| formula | symmetry | system | functional | calculated direct gap Eg,dir [eV] |
|---|---|---|---|---|
| Al₂SbAs | R3̄m, no. 166 | - | HSE06 | 1.228 |
| TlIBr₆ | P1̄, no. 2 | on the lattice of KIBr6 | WC | 1.703 |
| Zn₂PbCs₂S₄ | C2/m, no. 12 | +0.8% biaxial strain in the (001) plane | r2SCAN-L | 1.995 |
| C₂₄H₁₈N₆ | P1̄, no. 2 | - | SCC-DFTB+LJ (tight binding) | 0.300 |